DFT results

KBa(BH4)2 in R-3m
functional: r2SCAN+rVV10, for the best-conducting or the mean polarisation
photon energy for an interband contribution of 1 to the imaginary permittivity (light polarized along the best-conducting direction or polarization-averaged): 0.57 eV
first plasmon energy E_p (best-conducting or mean polarisation): 2.34 eV